Simulation summary

Task: estimate the r2SCAN+D3(BJ) result for orthorhombic LuInTe$_3$ [No. 36].
Answer: formation energy -0.98 eV/atom

Q: What does AM05 give for monoclinic RuIrCo$_4$ [No. 12] (remark: doubtful: it includes the strain energy of another functional's geometry)?
A: The formation energy is 0.49 eV/atom.

Task: estimate the rSCAN result for RbAuF6 [R-3] (remark: doubtful: it includes the strain energy of another functional's geometry).
Answer: formation energy -1.68 eV/atom

Task: estimate the optB86b-vdW result for triclinic C$_{17}$H$_{10}$N$_5$O$_8$Te$_4$ [No. 2] (remark: doubtful: it includes the strain energy of another functional's geometry).
Answer: formation energy -0.05 eV/atom

Task: estimate the r2SCAN meta-GGA result for tetragonal TaRu$_2$Al$_5$ [No. 139].
Answer: formation energy -0.47 eV/atom

Task: estimate the r2SCAN meta-GGA result for rhombohedral WNb$_2$Co [No. 166].
Answer: formation energy 0.36 eV/atom

Q: What does DFT (PBEsol) give for CuIn3 [Pm-3m]?
A: The formation energy is 0.18 eV/atom.

Task: estimate the r2SCAN meta-GGA result for tetragonal ZrTiPt$_2$Si$_2$ [No. 115].
Answer: formation energy -1.09 eV/atom